Computed values

With r2SCAN+rVV10, we obtain for AgSbS (Pnma, no. 62) a vibrational free energy at 50 K of 24 meV atom⁻¹, a vibrational free energy at 100 K of 16 meV atom⁻¹, a vibrational free energy at 200 K of -12 meV atom⁻¹, a vibrational free energy at 298 K of -51 meV atom⁻¹, a vibrational free energy at 600 K of -215 meV atom⁻¹ and a vibrational free energy at 1000 K of -492 meV atom⁻¹.

Calculations on In$_2$TeSe$_2$ (I4$_1$md, no. 109) with r2SCAN+rVV10 yield a vibrational free energy at 50 K of 21 meV atom⁻¹, a vibrational free energy at 100 K of 13 meV atom⁻¹, a vibrational free energy at 200 K of -16 meV atom⁻¹, a vibrational free energy at 298 K of -56 meV atom⁻¹, a vibrational free energy at 600 K of -224 meV atom⁻¹ and a vibrational free energy at 1000 K of -506 meV atom⁻¹.

Calculations on Ba$_3$Se$_2$S (C2/c, no. 15) with r2SCAN+rVV10 yield a vibrational free energy at 50 K of 19 meV atom⁻¹, a vibrational free energy at 100 K of 13 meV atom⁻¹, a vibrational free energy at 200 K of -15 meV atom⁻¹, a vibrational free energy at 298 K of -54 meV atom⁻¹, a vibrational free energy at 600 K of -220 meV atom⁻¹ and a vibrational free energy at 1000 K of -499 meV atom⁻¹.

With r2SCAN, we obtain for La(SO$_4$)Cl (P2$_1$/c, no. 14) a vibrational free energy at 50 K of 79 meV atom⁻¹, a vibrational free energy at 100 K of 76 meV atom⁻¹, a vibrational free energy at 200 K of 64 meV atom⁻¹, a vibrational free energy at 298 K of 45 meV atom⁻¹, a vibrational free energy at 600 K of -48 meV atom⁻¹ and a vibrational free energy at 1000 K of -224 meV atom⁻¹.

Calculations on BaCa2P2 (P-3m1) with r2SCAN+rVV10 yield a vibrational free energy at 50 K of 31 meV atom⁻¹, a vibrational free energy at 100 K of 27 meV atom⁻¹, a vibrational free energy at 200 K of 8 meV atom⁻¹, a vibrational free energy at 298 K of -22 meV atom⁻¹, a vibrational free energy at 600 K of -156 meV atom⁻¹ and a vibrational free energy at 1000 K of -394 meV atom⁻¹.

Calculations on wurtzite-stannite Cu$_2$MnSiS$_4$ with r2SCAN yield a vibrational free energy at 50 K of 43 meV atom⁻¹, a vibrational free energy at 100 K of 40 meV atom⁻¹, a vibrational free energy at 200 K of 25 meV atom⁻¹, a vibrational free energy at 298 K of 0.0 meV atom⁻¹, a vibrational free energy at 600 K of -117 meV atom⁻¹ and a vibrational free energy at 1000 K of -331 meV atom⁻¹.

Calculations on RhPO4 (Imma) with r2SCAN yield a vibrational free energy at 50 K of 95 meV atom⁻¹, a vibrational free energy at 100 K of 94 meV atom⁻¹, a vibrational free energy at 200 K of 88 meV atom⁻¹, a vibrational free energy at 298 K of 77 meV atom⁻¹, a vibrational free energy at 600 K of 11 meV atom⁻¹ and a vibrational free energy at 1000 K of -127 meV atom⁻¹.

With r2SCAN, we obtain for TlRaIO6 (P312) a vibrational free energy at 50 K of 60 meV atom⁻¹, a vibrational free energy at 100 K of 57 meV atom⁻¹, a vibrational free energy at 200 K of 42 meV atom⁻¹, a vibrational free energy at 298 K of 20 meV atom⁻¹, a vibrational free energy at 600 K of -85 meV atom⁻¹ and a vibrational free energy at 1000 K of -279 meV atom⁻¹.

With r2SCAN+rVV10, we obtain for C$_{16}$H$_{24}$AgKN$_4$O$_{12}$ (I4/m, no. 87) a vibrational free energy at 50 K of 200 meV atom⁻¹, a vibrational free energy at 100 K of 199 meV atom⁻¹, a vibrational free energy at 200 K of 192 meV atom⁻¹, a vibrational free energy at 298 K of 181 meV atom⁻¹, a vibrational free energy at 600 K of 126 meV atom⁻¹ and a vibrational free energy at 1000 K of 15 meV atom⁻¹.

Calculations on ZnCr$_2$Se$_2$S$_2$ (F$\bar{4}$3m, no. 216) with r2SCAN yield a vibrational free energy at 50 K of 39 meV atom⁻¹, a vibrational free energy at 100 K of 37 meV atom⁻¹, a vibrational free energy at 200 K of 22 meV atom⁻¹, a vibrational free energy at 298 K of -2 meV atom⁻¹, a vibrational free energy at 600 K of -118 meV atom⁻¹ and a vibrational free energy at 1000 K of -331 meV atom⁻¹.

With r2SCAN, we obtain for spinel CdCr$_2$S$_4$ (Fd$\bar{3}$m, no. 227) a vibrational free energy at 50 K of 44 meV atom⁻¹, a vibrational free energy at 100 K of 42 meV atom⁻¹, a vibrational free energy at 200 K of 29 meV atom⁻¹, a vibrational free energy at 298 K of 7 meV atom⁻¹, a vibrational free energy at 600 K of -103 meV atom⁻¹ and a vibrational free energy at 1000 K of -306 meV atom⁻¹.

With r2SCAN+rVV10, we obtain for C₂H₃O₇PU (P2₁/c) a vibrational free energy at 50 K of 143 meV atom⁻¹, a vibrational free energy at 100 K of 142 meV atom⁻¹, a vibrational free energy at 200 K of 134 meV atom⁻¹, a vibrational free energy at 298 K of 120 meV atom⁻¹, a vibrational free energy at 600 K of 54 meV atom⁻¹ and a vibrational free energy at 1000 K of -80 meV atom⁻¹.

Calculations on GaAlN2 (P3m1) with r2SCAN yield a vibrational free energy at 50 K of 88 meV atom⁻¹, a vibrational free energy at 100 K of 88 meV atom⁻¹, a vibrational free energy at 200 K of 83 meV atom⁻¹, a vibrational free energy at 298 K of 72 meV atom⁻¹, a vibrational free energy at 600 K of 9 meV atom⁻¹ and a vibrational free energy at 1000 K of -127 meV atom⁻¹.

With r2SCAN+rVV10, we obtain for SnI$_2$ (C2/m, no. 12) a vibrational free energy at 50 K of 10 meV atom⁻¹, a vibrational free energy at 100 K of -1 meV atom⁻¹, a vibrational free energy at 200 K of -40 meV atom⁻¹, a vibrational free energy at 298 K of -91 meV atom⁻¹, a vibrational free energy at 600 K of -293 meV atom⁻¹ and a vibrational free energy at 1000 K of -621 meV atom⁻¹.

Calculations on GaAl3N4 (Pm) with r2SCAN yield a vibrational free energy at 50 K of 94 meV atom⁻¹, a vibrational free energy at 100 K of 93 meV atom⁻¹, a vibrational free energy at 200 K of 89 meV atom⁻¹, a vibrational free energy at 298 K of 80 meV atom⁻¹, a vibrational free energy at 600 K of 23 meV atom⁻¹ and a vibrational free energy at 1000 K of -106 meV atom⁻¹.

Calculations on Bi$_3$InS$_6$ (Cmc2$_1$, no. 36) with r2SCAN+rVV10 yield a vibrational free energy at 50 K of 28 meV atom⁻¹, a vibrational free energy at 100 K of 22 meV atom⁻¹, a vibrational free energy at 200 K of -2 meV atom⁻¹, a vibrational free energy at 298 K of -37 meV atom⁻¹, a vibrational free energy at 600 K of -186 meV atom⁻¹ and a vibrational free energy at 1000 K of -443 meV atom⁻¹.